{"compound": "PrLuAgZn", "space_group": "P4mm, no. 99", "method": "SevenNet-l3i5 (machine-learned potential)", "remark": "without LO-TO splitting", "top zone-centre optical mode [1/cm]": 122}